Calculated properties

triclinic Y2SiO7C in P-1, #2, at 600 K
functional: r²SCAN
frequency below which heat is carried in 100 nm grains (50%): 80 cm-1
frequency below which heat is carried in 100 nm grains (90%): 270 cm-1